| Compound | Symmetry | Case | Theory | Density of states within about 0.4 eV of the Fermi energy [states/eV per atom] |
|---|---|---|---|---|
| Ti₃HfCN₃ | R3m, #160 | zirconium atom occupying a hafnium lattice site, 1 in every 4 substituted | DFT (PBEsol) | 0.342 |